isolated Mo adatom on Cu(111) whose top layer contains Al at a fraction of 1/4 by transition-state theory on r2SCAN+rVV10 (remark: not checked against measurements; the added element's arrangement is assumed) -> rate per path of hopping in the easiest direction (25 °C) 1.5e+09 s⁻¹, rate per path of hopping in the easiest direction (100 °C) 5.7e+09 s⁻¹, rate per path of hopping in the easiest direction (250 °C) 2.7e+10 s⁻¹
thermal ALD of PtSi on Si-terminated PtSi(011) (b < a < c setting) using PtCl2(CO)2 followed by SiH2I2, doses: 10 Pa for 2 s then 100 Pa for 10 s, with 5 s purges by a mean-field microkinetic model on RPBE//rev-vdW-DF2 (worse than guessing on published processes) (remark: this model missed its lab check; growth from the precursor alone may be false; the model has no sink for the precursor's carbon, so any that stays limits growth; some by-products' volatility is assumed; saturation is unsure, as dense layers rebuild the surface; no growth of PtSi; that may be false, as this functional puts deposition too far uphill) -> net Pt growth per cycle (400 °C) 0.056 atoms/nm², net Si growth per cycle (400 °C) 0.028 atoms/nm²
paired Al_Hf and V_O at the 180° DW on (010) in o-HfO2 (Pca2_1), tetragonal mode preserved across the wall, polar layers in registry, charge state +1, defect pair at (0, 0, 0) and (-0.25, -0.25, -0.25) in the nonpolar parent cell, 3-fold coordinated O site, one pair per 53 Å² of wall, wall motion with O remaining inside its cation tetrahedron by r2SCAN on r2SCAN+rVV10 geometries (remark: not checked against measurements) -> barrier for the same area of wall without the defect 0.282 eV
initially bare amorphous Al2O3, after adsorbing 9.9 HF per nm², removal of one surface atom as AlF3(g), 1.11 nm² cell by RPBE//r2SCAN+rVV10 (remark: not checked against measurements; a rebuilt layer, which a real surface needn't reach; an upper bound; one patch of a glass that a learned potential made; the slab may be too thin) -> removal energy (at the easiest site found, with any ligands taken from the surface) 3.05 eV